[LDA] Pd4GeV (space group P-6m2): magnetic moment = 0.25 μ_B/atom
[r²SCAN] Cu2CoSnS4 (space group Fmm2), +3% uniaxial strain along [010]: magnetic moment = 0.00 μ_B/atom